Calculated properties

* ordered Hf₀.₅Zr₀.₅O₂ [P2₁], Ti_Hf center, ordered alloy: r2SCAN with HSE06 band edges (remark: less sure for a partly filled d or f shell; a charge may not be stable; the carriers may be the host's own; the host's gap may be too narrow; this method missed its lab check) transition level above valence band (-2/-4) 5.55 eV, transition level below conduction band (-2/-4) 0.16 eV
* wurtzite BeO [P63mc], interstitial Ar: DD-RSH-CAM (remark: the carriers may be the host's own; a lower state may be missing; the host's gap may be too wide; this method missed its lab check) transition level above valence band (0/-2) 9.36 eV, transition level below conduction band (0/-2) 2.30 eV, transition level above valence band (-2/-4) 10.50 eV, transition level below conduction band (-2/-4) 1.16 eV
* cubic ordered Ga₀.₇₅Al₀.₂₅P [P4̄3m], Ca_Ga center, ordered alloy: r2SCAN with HSE06 band edges (remark: this method missed its lab check) transition level above valence band (0/-1) 0.38 eV, transition level below conduction band (0/-1) 1.91 eV
* rhombohedral MoS₂, Mnᵢ center: r2SCAN+rVV10 with HSE06 band edges (remark: a lower state may be missing; less sure for a partly filled d or f shell) transition level above valence band (+2/+1) 0.91 eV, transition level below conduction band (+2/+1) 0.51 eV
* monoclinic ZrO₂, N_O center, 3-fold Zr-coordinated O site, mean distance 2.09 Å, total magnetic moment 0 μB for q = +3 and 1 μB for q = +2, metastable configuration for q = +3: HISS (remark: one charge is never the lowest (negative U); a lower electronic state was found; the host itself traps this carrier about as well; this method missed its lab check) transition level above valence band (+3/+2) 1.00 eV, transition level below conduction band (+3/+2) 5.14 eV
* interstitial Zr in a-SiN:H with 20 at.% H, mean over the most stable site of each cell: r2SCAN (remark: not checked against measurements; the glass is a bond-switching model) transition level above valence band (+4/+2) 0.16 eV
* rutile GeO₂ [P4₂/mnm], Rh_Ge center, spin-polarized, total moment 2 μB at charge state +1 and 1 μB at charge state 0: DD-r2SCAN transition level above valence band (+1/0) 1.12 eV, transition level below conduction band (+1/0) 3.88 eV
* MgO, Au_Mg center, spin-polarized, total moment 1 μB at charge state +2 and 2 μB at charge state +1: DD-r2SCAN (remark: the spin is unsure) transition level above valence band (+2/+1) 2.17 eV, transition level below conduction band (+2/+1) 6.45 eV
* GaN, O_N–Vac_Ga pair, spin-polarized, total moment 1 μB at charge state +1 and 2 μB at charge state 0: HISS (remark: the spin is unsure; may be a broken-symmetry spin state; this method missed its lab check) transition level above valence band (+1/0) 1.35 eV, transition level below conduction band (+1/0) 2.71 eV
* 4H-SiC, defect pair of a vanadium substitutional on Si and H in an interstitial position, most favourable atomic arrangement for each defect charge: HSE06 (remark: not checked against measurements) transition level above valence band (+2/+1) 0.66 eV, pressure coefficient of the transition level's height above the valence band (+2/+1) 4 meV/GPa, pressure coefficient of the transition level's depth below the conduction band (+2/+1) -1 meV/GPa
* quartz (SiO₂) [P3₂21], B_Si–Sn_Si pair, most favourable atomic arrangement for each defect charge: r2SCAN (remark: not checked against measurements) transition level above valence band (0/-1) 1.24 eV, pressure coefficient of the transition level's height above the valence band (0/-1) -2 meV/GPa, pressure coefficient of the transition level's depth below the conduction band (0/-1) 95 meV/GPa
* rutile (TiO₂), Cu_Ti center, spin-polarized, total moment 3 μB at charge state 0 and 2 μB at charge state -1: HSE06 (remark: the same atoms are lower as another defect; depends on the cell's size; the host itself traps this carrier about as well) transition level above valence band (0/-1) 0.41 eV, transition level below conduction band (0/-1) 3.01 eV
* rhombohedral perovskite LaAlO₃, Sb_Al center, spin-polarized, total moment 1 μB at charge state +1 and 0 μB at charge state 0: r2SCAN (remark: one charge is never the lowest (negative U); this method missed its lab check) transition level above valence band (+1/0) 3.14 eV, transition level below conduction band (+1/0) 1.25 eV
* bixbyite In₂O₃ [Ia3̄], Tc_In center, In site with 6 O ligands, mean bond length 2.19 Å, net spin moment 1 μB when the charge is +3 and 2 μB when it is +2: r2SCAN (remark: this method missed its lab check) transition level above valence band (+3/+2) 0.27 eV, transition level below conduction band (+3/+2) 1.40 eV
* alpha-GeSe, Cd_Ge center: G0W0 from r2SCAN + r2SCAN+rVV10 relaxation energies (remark: a charge may not be stable; not converged with the cell's size; not checked against measurements) transition level above valence band (0/-1) 1.18 eV, transition level above valence band (-1/-2) 1.29 eV
* GaAl3P4 [P-43m], interstitial Ar, an ordered alloy: HSE06 (remark: the carriers may be the host's own; a lower state may be missing; this method missed its lab check) transition level above valence band (+2/0) 0.75 eV, transition level below conduction band (+2/0) 1.56 eV